A Zn atom (bonded to 4 O at 2.00 to 2.18 Å) in amorphous Ga-Zn oxide (Ga:Zn = 1:5) (defect-free, quenched sample 7) was studied in LAK on r²SCAN geometries (remark: such values missed their lab check; a learned potential made the glass), where its quadrupole coupling C_Q of ⁶⁷Zn equals 27.9 MHz.
A Zn atom (bonded to 4 O; 3.18 Å from the defect) at interstitial H (charge -1; as H on metal; nearest metals Zn at 1.7 Å, Ga at 1.8 Å, Zn at 3.1 Å, Zn at 3.2 Å and Ga at 3.2 Å) in amorphous Ga-Zn mixed oxide with a molar Ga-to-Zn ratio of 1:1 was studied in HSE06 on r²SCAN geometries (remark: such values missed their lab check; a learned potential made the glass; usually not the lowest form at this charge; the sign means little, as η is near 1), where its quadrupole coupling C_Q of ⁶⁷Zn equals 20.1 MHz.